DFT results

At the r²SCAN+rVV10 level, Bi2SnGa2 in I4/mmm, tetragonal shows a wavelength of the reflectance dip of 460 nm and a reflectivity at the dip wavelength of 76 %.

At the r²SCAN level, Ga3AuY3Ge2 in P-62m, hexagonal shows a wavelength of the reflectance dip of 630 nm and a reflectivity at the dip wavelength of 52 %.